DFT results

At the DFT (r2SCAN) level, an O atom (bonded to 1 In, 1 Ga and 1 Zn; 2.55 Å from the defect) at interstitial H (charge -1; as H on metal; nearest metals Zn at 1.6 Å, Ga at 1.9 Å, Zn at 2.7 Å, Zn at 3.0 Å and Zn at 3.6 Å) in non-crystalline InGaZnO4 (remark: not checked against measurements; a learned potential made the glass; usually not the lowest form at this charge; without the cell's charged background, about 0.2 eV higher per unit of positive charge; with the core hole its sign may differ) shows an O 1s XPS binding energy shift (initial-state approximation) referenced to the mean of all O sites in the defect-free film of -0.25 eV and an initial-state O 1s core-level binding energy shift relative to the same atom in the defect-free structure of -0.25 eV.